Calculated properties

At the r²SCAN level, an ErSb contact on Si (001) shows a specific interface energy γ_i of 1.03 J/m².

According to r²SCAN, Ru2Si on Si(111), with segregated Be has a specific interface energy γ_i of 0.18 J/m².

According to r²SCAN, a HfW₂ contact on SiGe (001) has a specific interface energy γ_i of 0.40 J/m².

At the r²SCAN level, a Lu₃Si₅ contact on Si (001), with Zn segregated at the interface shows a specific interface energy γ_i of 0.72 J/m².

According to r²SCAN, HfSi on Si(111), with segregated Er has a specific interface energy γ_i of 0.37 J/m².

At the r²SCAN level, an IrGa contact on Ge (001) shows a specific interface energy γ_i of 0.63 J/m².

According to r²SCAN, a NiAl contact on β-Ga₂O₃ (001) has a specific interface energy γ_i of -1.26 J/m².

According to r²SCAN, an Y₅Si₃ contact on Si (001), with O segregated at the interface has a specific interface energy γ_i of -0.91 J/m².

According to r²SCAN, CuAl on AlN(0001) has a specific interface energy γ_i of 1.96 J/m².

At the r²SCAN level, a Sc contact on GaSb (001) shows a specific interface energy γ_i of -1.89 J/m².

At the r²SCAN level, a Ti₂In₅ contact on 4H-SiC (0001̄) shows a specific interface energy γ_i of 1.48 J/m².

At the r²SCAN level, an YC₂ contact on Si (001) shows a specific interface energy γ_i of 0.09 J/m².